Cd8S3SeTe4 [P3m1] by EV93 -> effective mass of electrons 0.14 m_0
SrHOBr [P63mc] by SCAN+rVV10 -> effective mass of electrons 0.36 m_0
CdO4Zn3 [R-3m] by PBEsol+U -> effective mass of electrons 0.16 m_0
SSeTe2Zn4 [I-42m] by PBEsol+D3(BJ)+U -> effective mass of electrons 0.14 m_0
AlGa2NP2 [I-4m2] by HLE17 -> effective mass of electrons 0.20 m_0
ClI5Rb2Zr [I4mm] by mBEEF (remark: doubtful) -> effective mass of electrons 1.56 m_0
Br4Cl2CsLiTe [C2] by DFT (PBEsol) -> effective mass of electrons 1.49 m_0
LiSe2Y [P3m1] by MS2 -> effective mass of electrons 0.80 m_0